Calculated properties

With transition-state theory on RPBE, we obtain for a single Mn adatom at a close-packed step of Ni(100) (remark: the same calculation in r2SCAN+rVV10 missed its lab check on barriers) a step-edge diffusion hop rate per path along the lower side of the step at 25 °C of 3.5e+07 s⁻¹, a step-edge diffusion hop rate per path along the lower side of the step at 100 °C of 3.5e+08 s⁻¹, a step-edge diffusion hop rate per path along the lower side of the step at 250 °C of 4.7e+09 s⁻¹ and a step-edge diffusion hop rate per path along the lower side of the step at 400 °C of 2e+10 s⁻¹.